Simulation summary

GaAl2BAs4 (space group P3m1, no. 156) was studied in r2SCAN-L, where its V/N equals 20.7 Å³ per atom. La4S2TeSeH4 (space group C2/m, no. 12) ((001) biaxial strain, ε = +1.6%) was studied in PET-MAD-S 1.6 (machine-learned potential), where its V/N equals 20.3 Å³ per atom. Within DFT (LDA), Bi4SeTe5 (space group R-3m) is found to have a V/N of 32.1 Å³ per atom. Sb4SSeTe4 (space group Pm, no. 6) was studied in r2SCAN+D3(BJ), where its V/N equals 30.3 Å³ per atom.